C8H18N2Te4 (C2/m, monoclinic), biaxial ε∥ = -0.75%, (100) plane
functional: rVV10
computed band gap: 0.45 eV